{"compound": "SiGe", "space_group": "P3m1, #156", "system": "substitutional As impurity at the Ge site (As_Ge) (site 3 of 6), 1 in every 18 substituted", "method": "DFT-PBEsol", "remark": "doubtful: it includes the strain energy of another functional's geometry", "substitution energy [eV]": 0.5}
{"compound": "InGa2AlO6", "space_group": "R3", "system": "Mg substituting for Al, 1 in 4", "method": "PET-OMat-S (machine-learned potential)", "substitution energy [eV]": 1.9}
{"compound": "zinc-blende ZnS", "system": "substitutional Br impurity at the S site (Br_S), 1 in every 16 substituted", "method": "MACE-MPA-0 (machine-learned potential)", "substitution energy [eV]": 0.4}
{"compound": "LaYAl2O6", "space_group": "R32, #155", "system": "substitutional Cd impurity at the Al site (Cd_Al), 1 in every 8 substituted", "method": "DFT-r2SCAN", "remark": "doubtful", "substitution energy [eV]": 8.5}
{"compound": "TaSiC2", "space_group": "P63mc", "system": "P substituting for C (next to 4 Ta), 1 in 24", "method": "DFT-PBEsol", "remark": "doubtful: it includes the strain energy of another functional's geometry", "substitution energy [eV]": 0.3}
{"compound": "sudburyite (PdSb)", "space_group": "P63/mmc, #194", "system": "substitutional Pt impurity at the Pd site (Pt_Pd), 1 in every 16 substituted", "method": "DFT-r2SCAN", "remark": "doubtful: it includes the strain energy of another functional's geometry", "substitution energy [eV]": 0.0}
{"compound": "InGa5As3Sb3", "space_group": "P3m1, #156", "system": "substitutional Se impurity at the Sb site (Se_Sb) (site 2 of 3), 1 in every 9 substituted", "method": "DFT-PBEsol", "remark": "doubtful: it includes the strain energy of another functional's geometry", "substitution energy [eV]": -0.2}
{"compound": "CdI2-type HfS2", "system": "substitutional I impurity at the S site (I_S), -3% (0001) epitaxial strain, dopant fraction 1/18", "method": "DFT (LDA)", "remark": "doubtful: it includes the strain energy of another functional's geometry", "substitution energy [eV]": 0.7}